DFT results

Formula; Case; Functional; Remark; Gibbs free energy of TS4 (Si–O bond formation) relative to the separated reactants at 25 °C [kJ mol⁻¹]; ΔG_IM4 relative to the sum of the isolated reactants (adduct, T = 25 °C) [kJ mol⁻¹]; Gibbs free energy at 25 °C of the fifth transition structure (breaking Si–N bond) referenced to the infinitely separated reactants [kJ mol⁻¹]; Gibbs free energy of the product complex relative to the separated reactants at 25 °C [kJ mol⁻¹]
the aqueous cleavage of the Si-N bond of Si(NHSiH3)(NH2)2-NH2 (a cluster model of silicon nitride) by H3PO4; 3 further explicit waters, etchant at 1 mol/L, associative path; LC-ωPBE-D3(BJ)/SMD//B3LYP-D4; this method missed its lab check; -35.2; -115.2; -72.4; -124.5